- the gas-phase reaction SnH3(NEt2) → SnH4 + EtN=CHMe: transition-state theory on ωB97M-V//PBE0-D3(BJ) (remark: not checked against measurements) decadic logarithm of k∞ in s⁻¹ at a temperature of 200 °C -14.6, decadic logarithm of k∞ in s⁻¹ at a temperature of 300 °C -9.7, decadic logarithm of k∞ in s⁻¹ at a temperature of 400 °C -6.3